{"formula": "Al6InSb3As4", "sg": "C2/m, No. 12", "xc": "rSCAN", "remark": "doubtful: it includes the strain energy of another functional's geometry", "formation energy per atom [eV/atom]": -0.1}
{"formula": "Pb3Sn3Si4Ge2", "sg": "Cm, No. 8", "xc": "r²SCAN", "formation energy per atom [eV/atom]": 0.2}
{"formula": "RhPt2Zn", "sg": "I-4m2", "xc": "HSE06", "formation energy per atom [eV/atom]": -0.3}
{"formula": "Li4HCl2Br", "sg": "P2/m, No. 10", "xc": "r²SCAN", "formation energy per atom [eV/atom]": -1.5}